Calculated properties

r2SCAN+rVV10 predicts that MnAu2Ga [Fm-3m] (+1.2% uniaxial strain along [110]) has a net magnetic moment μ of 1.04 μB/atom.
MACE-MPA-0 (machine-learned potential) predicts that tetragonal NiAgTe [P4/nmm] has a Hill-averaged shear modulus GH of 10.12 GPa, a VRH-averaged elastic modulus E of 28.83 GPa, an elastic stiffness c11 of 95.33 GPa, an elastic stiffness c12 of 42.37 GPa, an elastic stiffness c13 of 45.83 GPa and an elastic stiffness c33 of 109.3 GPa.
r²SCAN gives Sc2Ni2Zn [Immm] a DOS near EF (about ±0.2 eV) of 0.598 states/eV per atom, a direction-averaged ωp of 4.260 eV and a bulk resistivity × MFP, directional mean of 12.29 10⁻¹⁶ Ω m².
PET-OMat-S (machine-learned potential) gives orthorhombic InGaPSb [Pmn2_1] a volume of 27.8 Å3/atom.
HSE predicts that ScNbCr4 [F-43m] has a computed band gap of 0.00 eV.
GGA-PBEsol gives cubic ordered Ta0.5Nb0.5Al2 [F-43m] a compression modulus of 152 GPa.
r2SCAN-L predicts that YPd2P2 [P4/mmm] has an E_form of -0.85 eV per atom.
SevenNet-l3i5 (machine-learned potential) gives tetragonal MoTa2NbC4 [P4/mmm] a Hill-averaged shear modulus GH of 137.0 GPa, a VRH-averaged elastic modulus E of 359.3 GPa, an elastic stiffness c11 of 499.5 GPa, an elastic stiffness c12 of 297.4 GPa, an elastic stiffness c13 of 151.3 GPa and an elastic stiffness c33 of 660.4 GPa.